## amorphous In-Zn-O with In:Zn = 1:2, O atom (bonded to 3 In and 1 Zn; 2.80 Å from the defect) at an O vacancy with two H 4.1 and 4.2 Å away (charge 0; as two H on metals; the missing O was bonded to 4 In; the metals nearest to the vacant site are In at 2.3 Å, In at 2.6 Å, In at 2.6 Å, In at 2.8 Å and Zn at 3.0 Å)
DFT-r2SCAN results
remark: such values missed their lab check; a learned potential made the glass
quadrupole coupling C_Q of ¹⁷O: 2.35 MHz
field-gradient asymmetry η: 0.44

## amorphous oxide with a metal composition of In:Ga:Zn = 1:3:6, O atom (bonded to 1 In and 3 Zn at 1.85 to 2.18 Å), quenched, defect-free, sample ID 8
HSE06 on r2SCAN geometries results
remark: such values missed their lab check; a learned potential made the glass
quadrupole coupling C_Q of ¹⁷O: -1.58 MHz

## amorphous oxide with a metal composition of In:Ga:Zn = 5:1:6, O atom (bonded to 3 In and 1 Zn at 2.01 to 2.23 Å), quenched, defect-free, sample ID 7
HSE06 on r2SCAN geometries results
remark: such values missed their lab check; a learned potential made the glass
quadrupole coupling C_Q of ¹⁷O: -2.35 MHz

## amorphous oxide with a metal composition of In:Ga:Zn = 2:3:1, O atom (bonded to 2 Ga and 1 Zn at 1.83 to 2.03 Å), quenched, defect-free, sample ID 3
HSE06 on r2SCAN geometries results
remark: such values missed their lab check; a learned potential made the glass
quadrupole coupling C_Q of ¹⁷O: 6.01 MHz